When the reaction Ru(EtCp)(dmpd)* → Ru(CH3C(CH)CHC(CH2)CH3)(EtCp)* + H* on Ru(0001) precovered with 7.5 O per nm² (1.59 nm² cell, dmpd: 2,4-dimethylpentadienyl) is calculated with harmonic transition-state theory on rev-vdW-DF2 (remark: this method missed its lab check on clean surfaces' barriers; any barrier to entering the layer is left out; may be too fast, as any rise to the separated fragments isn't counted), the log10 of the reactive sticking probability at 300 °C, assuming no blocking by the layer is 0.0.

We ran PBE0-D3(BJ)//ωB97X-D3(BJ) on dissociative ionization of gaseous RhI(CO)3 to RhI(CO)2⁺ + CO + 2e⁻ by electron impact (remark: not checked against measurements) and found that its thermodynamic threshold energy at 0 K is 10.28 eV.